Calculated properties

Si-N bond breaking in silicon nitride (modeled by the cluster Si(NHSiH3)(OH)2-NHSiH3) by an aqueous etchant of HF plus HCl (associative route in 1 M pre-associated etchant with 3 extra explicit solvent waters) was studied in r2SCAN-D4/SMD//B3LYP-D4 (remark: this method missed its lab check; the change with temperature is unreliable; ωB97M-V's Si-N barriers are far below those from measured etch rates), where its log10 of the Eyring rate per bond in s⁻¹ (80 °C, 1 mol/L of preassociated etchant) equals 7.5.
the aqueous cleavage of the Si-O bond of Si(CH3)2-O in the ring Si(CH3)2O(SiH2O) (a cluster model of a low-k organosilicate) by water (pure water, 3 explicit water molecules added, via the associative pathway) was studied in PBE0-D3(BJ)/SMD//B3LYP-D4 (remark: this method missed its lab check; the change with temperature is unreliable), where its log10 of the Eyring rate per bond in s⁻¹ (80 °C, in pure water) equals 3.6 and its log10 of the Eyring rate per bond in s⁻¹ (160 °C, in pure water) equals 3.8.
Within LC-ωPBE-D3(BJ)/SMD//B3LYP-D4, aqueous-phase HF attack cleaving the Hf–N linkage of the HfF3-NH2 cluster representing an oxidized hafnium nitride surface (1 M etchant, 3 more waters treated explicitly, bond from the metal to the incoming group forms first) (remark: this method missed its lab check; the change with temperature is unreliable; the metal has fewer neighbors than in many solids, so may react far more easily than its film; the metal may hold too few waters; ωB97M-V's barriers on metals are below measured ones) is found to have a log10 of the Eyring rate per bond in s⁻¹ (80 °C, 1 mol/L of etchant) of 5.1.
Within r2SCAN-D4/SMD//B3LYP-D4, the aqueous cleavage of the Ge-Ge bond of Ge(OH)F2-GeH3 (a cluster model of germanium) by water (3 further explicit waters, in pure water, associative path) (remark: this method missed its lab check; the change with temperature is unreliable; ωB97M-V's barriers for Ge and SiGe are far above those from measured etch rates) is found to have a log10 of the Eyring rate per bond in s⁻¹ (80 °C, in pure water) of -12.5 and a log10 of the Eyring rate per bond in s⁻¹ (160 °C, in pure water) of -9.4.